Computed values

Task: estimate the PBEsol + transition-state theory with r2SCAN vibrations result for Ru in P63/mmc (remark: the same calculation in r2SCAN missed its lab check on diffusion in compounds, but not in pure metals).
Answer: Arrhenius activation energy of the basal-plane mass-transport diffusion coefficient of Ru (not the tracer coefficient) at 300 °C 5.58 eV, log10 of the mass-transport (not tracer) diffusion coefficient of Ru in cm²/s at 100 °C in the basal plane -74.8, log10 of the mass-transport (not tracer) diffusion coefficient of Ru in cm²/s at 300 °C in the basal plane -48.5 and log10 of the mass-transport (not tracer) diffusion coefficient of Ru in cm²/s at 400 °C in the basal plane -41.2

Q: What does RPBE + transition-state theory with r2SCAN vibrations give for Al3 Ru2 in I4/mmm, No. 139 (off-stoichiometric, +0.2 at.% Al) (remark: the same calculation in r2SCAN missed its lab check on diffusion in compounds; uses lower magnetic states in which it wasn't relaxed; a lower path may exist)?
A: The local Arrhenius slope −kB ∂ln D/∂(1/T) at 300 °C for net-transport, non-tracer D of Ru along c is 3.34 eV, the log10 D_Ru (cm²/s) at 100 °C, ∥ c, net transport, not tracer is -48.4, the log10 D_Ru (cm²/s) at 300 °C, ∥ c, net transport, not tracer is -32.6 and the log10 D_Ru (cm²/s) at 400 °C, ∥ c, net transport, not tracer is -28.2.

Task: estimate the r2SCAN + transition-state theory with r2SCAN vibrations result for Ru2 Si1 in Pnma, No. 62 (at stoichiometry) (remark: this method missed its lab check on diffusion in compounds; a lower path may exist).
Answer: local Arrhenius slope −kB ∂ln D/∂(1/T) at 300 °C for net-transport, non-tracer D of Ru along c 3.22 eV, log10 D_Ru (cm²/s) at 100 °C, ∥ c, net transport, not tracer -44.4, log10 D_Ru (cm²/s) at 300 °C, ∥ c, net transport, not tracer -29.2, log10 D_Ru (cm²/s) at 400 °C, ∥ c, net transport, not tracer -25.0, D0 of Ru for net transport (not tracer), ∥ c 0.1 cm²/s and c-axis diffusion activation volume of Ru for net transport, not tracer diffusion 0.98 atomic volumes